With r²SCAN, we obtain for GaZrY2N [#123] an unscreened Drude plasma energy of 3.36 eV, a lowest bulk plasmon energy of 14.27 eV, a solar energy absorption of an opaque layer of 49 %, a daylight transmittance of a 10 nm film of 19 %, a width of the hyperbolic region of 0.00 eV and a mean ε2 over 800–2500 nm (interband only, no Drude term) of 14.